Computed values

Crystal  Space group  System  Method  Remark  Result
HfTi2N3  P-3m1  -  PBE  -  density of states within about 0.2 eV of the Fermi level 0.376 states/eV per atom
delafossite CuAlO2  R-3m  uniaxially strained by +1.5% along [11-20]  PET-OMAD-S (machine-learned potential)  -  energy relative to the unstrained cell 1.743 meV/atom; uniaxial stress, positive in tension 3.697 GPa
ordered In0.5Ga0.5N  P-4m2  uniaxially strained by +2.4% along [001]  PBEsol  -  mean transverse strain -0.893 %
AgCuAl  F-43m  -  SevenNet-0 (machine-learned potential)  -  lowest optical phonon at the zone centre (negative if imaginary) 157.2 cm⁻¹
ordered CdS0.5Se0.5  P3m1  -  revTPSS  doubtful: it includes the strain energy of another functional's geometry  formation energy -0.55 eV/atom
wurtzite BN  -  strained +2.25% in shear between [11-20] and [0001]  AM05  -  hole mass (harmonic mean over directions) 0.686 m_e; energy relative to the unstrained cell 3.104 meV/atom; shear stress 7.473 GPa
B2NP  P-4m2  -  r2SCAN  -  hole mass (harmonic mean over directions) 0.276 m_e
ordered In0.25Al0.75Sb0.5As0.5  P-4m2  -  PBEsol  -  elastic constant C13 44.42 GPa; elastic constant C33 84.38 GPa; elastic constant C44 38.89 GPa; Poisson's ratio (Hill average) 0.278; Vickers hardness (empirical estimate) 4.579 GPa; longitudinal speed of sound in a polycrystal 4.696 km/s
CuAl3  I4/mmm  -  PBEsol  -  resistivity times mean free path, ρλ (in the basal plane) 5.960 10⁻¹⁶ Ω m²; resistivity times mean free path, ρλ (along c) 6.664 10⁻¹⁶ Ω m²
NaN3  R-3m  +3% uniaxial strain along [0001]  r2SCAN  -  electron effective mass 1.48 m_e
ordered Sr0.5Ca1.5ZnN2  Amm2  -  optB88-vdW  doubtful: it includes the strain energy of another functional's geometry  energy of mixing from Ca2ZnN2 and Sr2ZnN2 in the I4/mmm structure 25.67 meV/atom
galena (PbS)  Fm-3m  under biaxial strain of +3% in the (111) plane  PET-MAD-S 1.6 (machine-learned potential)  -  energy relative to the unstrained cell 10.56 meV/atom; mean in-plane stress, positive in tension 2.136 GPa
Na2O  Fm-3m  under an applied pressure of 15 GPa  PBEsol  without LO-TO splitting  highest zone-center phonon 411 cm-1
ordered Mg0.5Hg0.5S  P-4m2  -3% [001] uniaxial strain, lateral dimensions fixed  revPBE  -  electron effective mass 0.18 m_e
In  I4/mmm  under an applied pressure of 2 GPa  WC  -  resistivity times mean free path, ρλ (in the basal plane) 6.524 10⁻¹⁶ Ω m²; resistivity times mean free path, ρλ (along c) 7.410 10⁻¹⁶ Ω m²
AsAlNP  Pmm2  on the lattice of GaAlNP  PBE  -  density of states within about 0.2 eV of the Fermi level 0.259 states/eV per atom; mean Fermi velocity 6.259 10⁵ m/s